## tetragonal Zr<sub>3</sub>C<sub>2</sub>N (space group I4/mmm)
DFT-PBEsol results
bulk modulus: 248 GPa

## tetragonal sodium strontium tin telluride (Na<sub>2</sub>SrSnTe<sub>4</sub>) (space group I-42m)
DFT-PBEsol results
bulk modulus: 25 GPa

## hexagonal strontium gold antimonide (SrAuSb) (space group P-6m2)
SevenNet-l3i5 (machine-learned potential) results
bulk modulus: 38 GPa

## CaAl2Si2 (space group P63/mmc)
PET-OMAD-S (machine-learned potential) results
bulk modulus: 60 GPa

## trigonal ordered Rb<sub>0.5</sub>K<sub>0.5</sub>CuSe (space group P-3m1)
DFT-PBEsol results
bulk modulus: 40 GPa

## BaCaGe4O10 (space group P1)
rigid-ion Morse (force field) results
remark: doubtful
bulk modulus: 141 GPa

## tetragonal iron silicide (Fe<sub>3</sub>Si<sub>4</sub>) (space group I4/mmm)
DFT-PBEsol results
bulk modulus: 222 GPa

## ScAl4Sb4P (space group I-4)
DFT-PBEsol results
bulk modulus: 55 GPa

## cubic Ru<sub>3</sub>PdAl<sub>4</sub> intermetallic (space group Im-3m)
PET-OMAD-S (machine-learned potential) results
bulk modulus: 195 GPa

## monoclinic SnZrS<sub>2</sub>Se<sub>2</sub> (space group Pm)
rVV10 results
bulk modulus: 29 GPa

## tetragonal Nb<sub>2</sub>CoRh<sub>5</sub> intermetallic (space group I4/mmm)
DFT-PBEsol results
bulk modulus: 278 GPa

## Ga2AlN2Sb (space group Cm)
DFT-PBEsol results
bulk modulus: 95 GPa

## orthorhombic ordered Ga<sub>0.8</sub>Al<sub>0.2</sub>P<sub>0.8</sub>As<sub>0.2</sub> (space group Imm2)
MACE-MPA-0 (machine-learned potential) results
bulk modulus: 82 GPa

## hexagonal Ti<sub>2</sub>AgNiAl<sub>2</sub> intermetallic (space group P-6m2)
SevenNet-l3i5 (machine-learned potential) results
bulk modulus: 120 GPa

## ZnZrRuRh (space group F-43m)
HSEsol results
bulk modulus: 204 GPa

## tetragonal W<sub>3</sub>Ta intermetallic (space group P4/mmm)
PET-OMAD-S (machine-learned potential) results
bulk modulus: 266 GPa

## trigonal thallium zinc rhodium iodide (TlZnRhI<sub>6</sub>) (space group P312)
revPBE0 results
bulk modulus: 13 GPa

## hexagonal niobium palladium silicide (NbPdSi) (space group P6<sub>3</sub>/mmc)
SevenNet-0 (machine-learned potential) results
bulk modulus: 196 GPa

## Ni3CuSn2 (space group P6/mmm)
SevenNet-l3i5 (machine-learned potential) results
bulk modulus: 120 GPa

## rhombohedral potassium fluoride (KF<sub>3</sub>) (space group R-3m)
DFT-PBEsol results
bulk modulus: 26 GPa

## tetragonal gold bismuth sulfide (Au<sub>3</sub>BiS<sub>4</sub>) (space group I-42m)
DFT-PBEsol results
bulk modulus: 77 GPa

## Sr2ZnO3 (space group Imm2)
SevenNet-l3i5+D3(BJ) (machine-learned potential) results
remark: doubtful
bulk modulus: 91 GPa

## orthorhombic PtSbTe (space group Pmn2<sub>1</sub>)
MACE-MPA-0 (machine-learned potential) results
bulk modulus: 86 GPa

## trigonal ordered Hf<sub>0.2</sub>Zr<sub>0.8</sub>S<sub>0.6</sub>Se<sub>1.4</sub> (space group P3m1)
PET-OMat-S+D3(BJ) (machine-learned potential) results
bulk modulus: 41 GPa

## hexagonal TiMg<sub>2</sub> intermetallic (space group P6/mmm)
DFT-PBEsol results
bulk modulus: 59 GPa

## monoclinic BaSiSe<sub>3</sub> (space group C2/m)
DFT-PBEsol results
bulk modulus: 29 GPa

## Ba2CdO3 (space group P-3m1)
DFT (LDA) results
bulk modulus: 102 GPa

## rhombohedral strontium silver phosphide (Sr<sub>2</sub>AgP) (space group R-3m)
DFT-PBEsol results
bulk modulus: 29 GPa

## orthorhombic cesium potassium gold arsenide (CsKAuAs) (space group Ama2)
DFT-PBEsol results
bulk modulus: 20 GPa

## orthorhombic aluminum bismuth selenide (Al<sub>5</sub>Bi<sub>3</sub>Se<sub>3</sub>) (space group Pmm2)
DFT-PBEsol results
bulk modulus: 30 GPa

## tetragonal TaRh<sub>2</sub>Zn intermetallic (space group I4/mmm)
PET-OMat-S (machine-learned potential) results
bulk modulus: 212 GPa

## Ta2Mn3Si (space group R-3m)
SevenNet-l3i5 (machine-learned potential) results
bulk modulus: 234 GPa